DFT results

Al3RhRu4Ti2 (#99) by SCAN => DOS within ~0.2 eV of E_F 0.455 states/eV per atom